Simulation summary

r2SCAN meta-GGA predicts that tetragonal MgZn2BeO4 [I-42m] has a powder d_eff of 1.83 pm/V, a maximum second-order NLO coefficient d for co-polarized fundamental and SH waves of 2.49 pm/V and a Miller's delta of 0.117 pm/V.

r2SCAN meta-GGA gives tetragonal Al2BiSb [I-42d] a powder d_eff of 88.6 pm/V, a maximum second-order NLO coefficient d for co-polarized fundamental and SH waves of 121 pm/V and a Miller's delta of 0.066 pm/V.

r2SCAN meta-GGA predicts that tetragonal GaOF [P41212] has a powder d_eff of 0.00 pm/V and a maximum second-order NLO coefficient d for co-polarized fundamental and SH waves of 0.00 pm/V.

r2SCAN meta-GGA predicts that trigonal BaMgO2 [P3121] has a powder d_eff of 1.74 pm/V, a maximum second-order NLO coefficient d for co-polarized fundamental and SH waves of 2.52 pm/V and a Miller's delta of 0.126 pm/V.

r2SCAN meta-GGA predicts that rhombohedral CdIn4P4S [R3m] has a powder d_eff of 56.3 pm/V, a maximum second-order NLO coefficient d for co-polarized fundamental and SH waves of 78.3 pm/V and a Miller's delta of 0.120 pm/V.

r2SCAN meta-GGA gives orthorhombic BeGeN2 [Pna21] a powder d_eff of 2.01 pm/V, a maximum second-order NLO coefficient d for co-polarized fundamental and SH waves of 3.14 pm/V and a Miller's delta of 0.033 pm/V.

r2SCAN meta-GGA predicts that orthorhombic rubidium trisulfide (Rb2S3) [Cmc21] has a powder d_eff of 26.5 pm/V, a maximum second-order NLO coefficient d for co-polarized fundamental and SH waves of 42.3 pm/V and a Miller's delta of 1.413 pm/V.

r2SCAN meta-GGA gives orthorhombic ordered In0.5Ga0.5PS4 [P222] a powder d_eff of 2.40 pm/V, a maximum second-order NLO coefficient d for co-polarized fundamental and SH waves of 3.28 pm/V and a Miller's delta of 0.084 pm/V.

r2SCAN meta-GGA predicts that tetragonal ammonium dihydrogen arsenate (NH6AsO4) [I-42d] has a powder d_eff of 0.59 pm/V, a maximum second-order NLO coefficient d for co-polarized fundamental and SH waves of 0.81 pm/V and a Miller's delta of 0.188 pm/V.

r2SCAN meta-GGA predicts that monoclinic SrCuGaF6 [C2] has a powder d_eff of 2.37 pm/V, a maximum second-order NLO coefficient d for co-polarized fundamental and SH waves of 5.25 pm/V and a Miller's delta of 1.003 pm/V.

r2SCAN meta-GGA gives trigonal W2MoSe4S2 [P3m1] a powder d_eff of 13.9 pm/V, a maximum second-order NLO coefficient d for co-polarized fundamental and SH waves of 20.4 pm/V and a Miller's delta of 0.013 pm/V.

r2SCAN meta-GGA predicts that monoclinic Li(NH3)B3H8 [Cc] has a powder d_eff of 0.20 pm/V, a maximum second-order NLO coefficient d for co-polarized fundamental and SH waves of 0.37 pm/V and a Miller's delta of 0.079 pm/V.

r2SCAN meta-GGA gives cubic Y3Au3Sb4 [I-43d] a powder d_eff of 123 pm/V, a maximum second-order NLO coefficient d for co-polarized fundamental and SH waves of 168 pm/V, a refractive index n of 4.757 and a Miller's delta of 0.012 pm/V.

r2SCAN meta-GGA gives tetragonal Sc2VO4(AsO4) [I-4m2] a powder d_eff of 1.07 pm/V, a maximum second-order NLO coefficient d for co-polarized fundamental and SH waves of 1.46 pm/V and a Miller's delta of 0.031 pm/V.

r2SCAN meta-GGA predicts that Zr3WN6 [Cmc21] has a powder d_eff of 21.0 pm/V, a maximum second-order NLO coefficient d for co-polarized fundamental and SH waves of 30.9 pm/V and a Miller's delta of 0.046 pm/V.

r2SCAN meta-GGA predicts that orthorhombic K2CdPb [Cmcm] has a powder d_eff of 0.00 pm/V and a maximum second-order NLO coefficient d for co-polarized fundamental and SH waves of 0.00 pm/V.

r2SCAN meta-GGA predicts that Be2Si2As3P [C2] has a powder d_eff of 21.4 pm/V, a maximum second-order NLO coefficient d for co-polarized fundamental and SH waves of 32.1 pm/V and a Miller's delta of 0.036 pm/V.

r2SCAN meta-GGA gives rhombohedral GeNb(PO4)3 [R3c] a powder d_eff of 2.06 pm/V, a maximum second-order NLO coefficient d for co-polarized fundamental and SH waves of 3.02 pm/V and a Miller's delta of 0.220 pm/V.

r2SCAN meta-GGA gives monoclinic YScGe2O7 [C2] a powder d_eff of 0.81 pm/V, a maximum second-order NLO coefficient d for co-polarized fundamental and SH waves of 1.42 pm/V and a Miller's delta of 0.054 pm/V.

r2SCAN meta-GGA predicts that monoclinic CaHAsO4·2H2O [Cc] has a powder d_eff of 0.50 pm/V, a maximum second-order NLO coefficient d for co-polarized fundamental and SH waves of 0.76 pm/V and a Miller's delta of 0.121 pm/V.

r2SCAN meta-GGA predicts that tetragonal aluminum arsenate (AlAsO4) [I-4] has a powder d_eff of 0.92 pm/V, a maximum second-order NLO coefficient d for co-polarized fundamental and SH waves of 1.26 pm/V and a Miller's delta of 0.424 pm/V.

r2SCAN meta-GGA predicts that monoclinic KLiSi2O5 [P21] has a powder d_eff of 0.16 pm/V, a maximum second-order NLO coefficient d for co-polarized fundamental and SH waves of 0.23 pm/V and a Miller's delta of 0.059 pm/V.

r2SCAN meta-GGA gives CuMg2GaSe4 [I-42m] a powder d_eff of 3.75 pm/V, a maximum second-order NLO coefficient d for co-polarized fundamental and SH waves of 5.13 pm/V and a Miller's delta of 0.028 pm/V.

r2SCAN meta-GGA predicts that orthorhombic Cu3NbTe2Se2 [Cmm2] has a powder d_eff of 23.0 pm/V, a maximum second-order NLO coefficient d for co-polarized fundamental and SH waves of 35.6 pm/V and a Miller's delta of 0.059 pm/V.